DFT results

Crystal  Symmetry  System  Functional  Remark  Result
Sn2Cu  Fm-3m, No. 225  on the lattice of PdSn2  DFT (LDA)  doubtful  density of states within about 0.2 eV of the Fermi level 0.500 states/eV per atom; mean Fermi velocity 10.82 10⁵ m/s
Al2ScPd2  C2/m  -  DFT-PBEsol  -  theoretical band gap 0.00 eV